{"compound": "Ba-Au-Ga compound Ba₂Au₆Ga", "space_group": "#164", "method": "r²SCAN", "CIELAB lightness": 81, "redness (a*)": -3, "CIE b*": 3, "CIE 1976 a,b chroma": 5}
{"compound": "V4InC2P", "space_group": "P-6m2", "method": "r²SCAN", "CIELAB lightness": 77, "redness (a*)": 0.00, "CIE b*": 3, "CIE 1976 a,b chroma": 3}
{"compound": "scandium platinum antimonide Sc₆PtSb₂", "space_group": "#189", "method": "r²SCAN", "CIELAB lightness": 69, "redness (a*)": 5, "CIE b*": 3, "CIE 1976 a,b chroma": 6}
{"compound": "Ba-Ag-Zn compound Ba₂Ag₂Zn₃", "space_group": "#12", "method": "r²SCAN", "CIELAB lightness": 80, "redness (a*)": 3, "CIE b*": 2, "CIE 1976 a,b chroma": 3}
{"compound": "Mg3Pd12Au", "space_group": "P4/mmm", "method": "r²SCAN", "CIELAB lightness": 82, "redness (a*)": 3, "CIE b*": 0.00, "CIE 1976 a,b chroma": 3}
{"compound": "La-Ni-Al compound LaNiAl₆", "space_group": "#123", "method": "r²SCAN", "CIELAB lightness": 80, "redness (a*)": 1, "CIE b*": -2, "CIE 1976 a,b chroma": 2}
{"compound": "Ba-Pd-Ag-In compound BaPd₂AgIn₄", "space_group": "#166", "method": "r²SCAN", "CIELAB lightness": 77, "redness (a*)": 4, "CIE b*": 11, "CIE 1976 a,b chroma": 11}
{"compound": "yttrium rhodium iridium germanide Y₂RhIr₄Ge₃", "space_group": "#115", "method": "r²SCAN", "CIELAB lightness": 76, "redness (a*)": 1, "CIE b*": 2, "CIE 1976 a,b chroma": 2}
{"compound": "barium palladium arsenide BaPd₅As₃", "space_group": "#63", "method": "r²SCAN", "CIELAB lightness": 78, "redness (a*)": 2, "CIE b*": 6, "CIE 1976 a,b chroma": 6}
{"compound": "La-Ag-Bi compound LaAgBi₂", "space_group": "#129", "method": "r2SCAN+rVV10", "CIELAB lightness": 77, "redness (a*)": -1, "CIE b*": -1, "CIE 1976 a,b chroma": 1}
{"compound": "Ba-Ag-Ga compound Ba₂Ag₅Ga₃", "space_group": "#115", "method": "r²SCAN", "CIELAB lightness": 85, "redness (a*)": 0.00, "CIE b*": 5, "CIE 1976 a,b chroma": 5}
{"compound": "strontium copper phosphide SrCu₅P₂", "space_group": "#71", "method": "r²SCAN", "CIELAB lightness": 63, "redness (a*)": -5, "CIE b*": -10, "CIE 1976 a,b chroma": 11}
{"compound": "InSb-IV", "space_group": "Cmcm", "method": "r2SCAN+rVV10", "CIELAB lightness": 88, "redness (a*)": -1, "CIE b*": -1, "CIE 1976 a,b chroma": 2}
{"compound": "Mg-Mo-Pd compound Mg₂MoPd₉", "space_group": "#123", "method": "r²SCAN", "CIELAB lightness": 83, "redness (a*)": 1, "CIE b*": 0.00, "CIE 1976 a,b chroma": 1}
{"compound": "Rh8Zn", "space_group": "I4/mmm", "method": "r²SCAN", "CIELAB lightness": 90, "redness (a*)": 0.00, "CIE b*": 3, "CIE 1976 a,b chroma": 3}
{"compound": "Zr₂CP", "space_group": "#166", "method": "r²SCAN", "CIELAB lightness": 71, "redness (a*)": 1, "CIE b*": 0.00, "CIE 1976 a,b chroma": 1}
{"compound": "calcium copper silicide Ca₃CuSi₃", "space_group": "#12", "method": "r²SCAN", "CIELAB lightness": 72, "redness (a*)": -2, "CIE b*": -4, "CIE 1976 a,b chroma": 4}
{"compound": "Ba-Zn-In compound Ba₆ZnIn₅", "space_group": "#65", "method": "r²SCAN", "CIELAB lightness": 85, "redness (a*)": -2, "CIE b*": 4, "CIE 1976 a,b chroma": 4}
{"compound": "Y-Ta-Ga compound YTaGa", "space_group": "#129", "method": "r²SCAN", "CIELAB lightness": 76, "redness (a*)": 2, "CIE b*": 6, "CIE 1976 a,b chroma": 6}
{"compound": "BaAg6Al4", "space_group": "P-6m2", "method": "r²SCAN", "CIELAB lightness": 84, "redness (a*)": 3, "CIE b*": 1, "CIE 1976 a,b chroma": 3}
{"compound": "magnesium platinum gallium silicide Mg₄Pt₂GaSi", "space_group": "#187", "method": "r²SCAN", "CIELAB lightness": 76, "redness (a*)": 3, "CIE b*": 5, "CIE 1976 a,b chroma": 6}
{"compound": "Sc-Ag-Au-Zn compound Sc₂AgAu₂Zn₃", "space_group": "#115", "method": "r²SCAN", "CIELAB lightness": 76, "redness (a*)": 7, "CIE b*": 13, "CIE 1976 a,b chroma": 15}
{"compound": "Sr-Pt-Zn compound SrPtZn₄", "space_group": "#187", "method": "r²SCAN", "CIELAB lightness": 84, "redness (a*)": -2, "CIE b*": 11, "CIE 1976 a,b chroma": 11}
{"compound": "calcium actinium thallium nitride CaAc₂TlN", "space_group": "#123", "method": "r2SCAN+rVV10", "CIELAB lightness": 73, "redness (a*)": 2, "CIE b*": 1, "CIE 1976 a,b chroma": 3}
{"compound": "Y-Zr-Ir compound YZr₂Ir₃", "space_group": "#123", "method": "r²SCAN", "CIELAB lightness": 74, "redness (a*)": 1, "CIE b*": 7, "CIE 1976 a,b chroma": 7}
{"compound": "orthorhombic CaNbO₃", "method": "r²SCAN", "CIELAB lightness": 40, "redness (a*)": 53, "CIE b*": 24, "CIE 1976 a,b chroma": 58}
{"compound": "Mg-Pd-Ag compound MgPd₄Ag", "space_group": "#65", "method": "r²SCAN", "CIELAB lightness": 82, "redness (a*)": 0.00, "CIE b*": 5, "CIE 1976 a,b chroma": 5}
{"compound": "barium lanthanum selenide BaLa₃Se₄", "space_group": "#65", "method": "r2SCAN+rVV10", "CIELAB lightness": 51, "redness (a*)": 1, "CIE b*": 33, "CIE 1976 a,b chroma": 33}
{"compound": "Y-Pt-Al compound YPtAl₆", "space_group": "#123", "method": "r²SCAN", "CIELAB lightness": 80, "redness (a*)": 1, "CIE b*": 0.00, "CIE 1976 a,b chroma": 1}
{"compound": "zirconium copper germanide Zr₃Cu₄Ge₄", "space_group": "#71", "method": "r²SCAN", "CIELAB lightness": 76, "redness (a*)": 0.00, "CIE b*": -3, "CIE 1976 a,b chroma": 3}
{"compound": "Sr3Mg2Bi4", "space_group": "C2/m", "method": "r2SCAN+rVV10", "CIELAB lightness": 69, "redness (a*)": 0.00, "CIE b*": -6, "CIE 1976 a,b chroma": 6}
{"compound": "TiSb", "space_group": "P213", "method": "r²SCAN", "CIELAB lightness": 74, "redness (a*)": 4, "CIE b*": 2, "CIE 1976 a,b chroma": 4}